Simulation summary

According to harmonic transition-state theory on r²SCAN+rVV10//rev-vdW-DF2, the elementary step O$_{2}$* → 2O* on Ru(0001) in the presence of 9.8 CO* per nm² (surface cell area 1.02 nm²) (remark: the same calculation in rev-vdW-DF2 missed its lab check on clean surfaces' barriers; any barrier to entering the layer is left out) has a log10 γ (reaction probability per gas-phase collision with the surface, no blocking by the layer, 300 °C) of 0.0.
According to transition-state theory on RPBE with PBEsol's prefactor, a single Zr adatom at a B step (with a triangular microfacet) of Ti(0001) (remark: the same calculation in r2SCAN+rVV10 missed its lab check on barriers) has a ledge-diffusion hop rate per path along the step bottom at 25 °C of 5.5e+07 s⁻¹, a ledge-diffusion hop rate per path along the step bottom at 100 °C of 4.5e+08 s⁻¹, a ledge-diffusion hop rate per path along the step bottom at 250 °C of 4.9e+09 s⁻¹ and a ledge-diffusion hop rate per path along the step bottom at 400 °C of 1.9e+10 s⁻¹.
At the DD-r²SCAN level, the $\mathrm{Sc_{Zr}}$–$\mathrm{Ta_{Zr}}$ center in monoclinic zirconia (#14) (charge-state-specific ground-state geometry) (remark: its two charges lie on unlike sites or axes; not checked against measurements) shows an acceptor ionization energy (0/1-) of 5.19 eV, a pressure derivative of the (0/-1) level position above the valence-band maximum of 19 meV/GPa and a d[E$_{C}$ − ε(0/-1)]/dP of -18 meV/GPa.
At the r2SCAN level, the Cl_O defect in a-In-Ga-O (In/Ga = 1/5) (site mean) (remark: a learned potential made the glass; not checked against measurements; the sites that gave a value needn't be typical) shows a Fermi level, counted upwards from the conduction band minimum, at which the ion takes two electrons and parts into a neutral O vacancy and a distant ion (charge +1) of 0.69 eV.
At the r²SCAN on HSE06 geometries level, Co on In's site in bixbyite In2O3 (Ia-3) (charge -1, spin 3/2, on the In site with 6 O at a mean 2.19 Å, about C2 symmetry, nucleus: In with 6 O at 2.16 to 2.21 Å, 3.78 Å from the atom with the most spin, mean of 2 alike) (remark: rough, as it's sensitive to the k-mesh; the isotropic part lacks core polarization) shows a ¹¹⁵In isotropic hyperfine constant of 10.9 MHz and an axial hyperfine parameter b for indium-115 (with A∥ = a + 2b) of 0.61 MHz.
According to PBEsol, tetragonal P42/nmc Hf$_{0.5}$Zr$_{0.5}$O$_{2}$ with Y substituting 6.25% of the cation sites and Cl substituting 3.12% of the anion sites (stress-free, Hf$_{15}$Zr$_{15}$Y$_{2}$O$_{62}$Cl$_{2}$ SQS supercell, one configuration) (remark: not checked against measurements; the tetragonal cell is distorted, and is tetragonal only on average) has an average ion-clamped dielectric constant ε$_{∞}$ of 5.30.
According to rev-vdW-DF2, the band of the Ga-O stretch of OH bonded to Ga (one mode per cell) at the reacting site after the step O-AlCl2* + H2O → O-AlCl(OH)* + HCl (earlier: AlCl3 monomer binds at O-H and loses Cl as HCl) on amorphous InGaZnO4 with 6.9 OH per nm² (1.2 nm² cell) (remark: one small patch, and a learned potential made the glass; the product may have lower forms) has a ⟨d⟩ of the stretching bonds of 1.845 angstrom.
According to rev-vdW-DF2, the band of the O-H stretch of hydrogen-bonded OH bonded to two Hf (one mode per cell) at the reacting site before the step O-H* + AlMe3 → O-AlMe2* + CH4 on HfO$_{2}$(-111) (monoclinic, hydroxylated, terminal OH 2.3/nm², bridging OH 2.3/nm²) (cell area 1.3 nm²) has a ⟨d⟩ of the stretching bonds of 1.012 angstrom.
At the HSE06 level, a Ga vacancy with added 2 H near the interface of SiO2 on the polar faces of GaN (3.3 Å into the GaN from interface 1, the Ga face, (0001), of GaN against SiO2) (remark: one site in one model; a broken-symmetry spin state; not checked against measurements) shows a binding energy of 2 H relative to free atoms (positive = bound), in charge state +1 before and after of 9.42 eV.
According to PW6B95-D3(BJ)//ωB97X-D3(BJ), the gas-phase protonolysis of (MeCp)Rh(chd) by HCOOH, giving Rh(HCOO)(chd) and MeCpH (MeCpH: 1-methylcyclopentadiene, chd: 1,3-cyclohexadiene) (remark: the same calculation in ωB97M-V missed its lab check on activation energies) has a Δ‡H at 298 K (singlet PES, referenced to separated reactants) of 114.9 kJ/mol.
At the RPBE ΔSCF on r²SCAN+rVV10 geometries level, a Br atom (in Br3Si; bonded to Si, and to Ti of the surface; one of 2 alike) of reacted SiBr4 (split into Br3Si (on Ti) and Br (on Ti)) on clean (100) surface of TiN (coverage = 0.86/nm2) (remark: not checked against measurements; other products may be lower) shows a Br 3d5/2 binding energy shift relative to Br bonded to Si in gas-phase SiBr$_{4}$ (work function of the adsorbate-free surface added) of -3.95 eV.
According to r2SCAN, the $\mathrm{B_{Ge}}$–$\mathrm{v_{Si}}$ center in zincblende SiGe (an ordered alloy, charge -1, C3v symmetry, local vibrational mode: the 2nd highest of 3, in a phonon gap) (remark: the ground state's spin is unsure; another spin is lower in r2SCAN) has a squared amplitude of the normalized mass-weighted eigenvector on a nearby Ge atom (3rd largest value among 3 such atoms) of 0.06 and a displacement angle θ relative to ⟨111⟩ (defect B) of 1 °.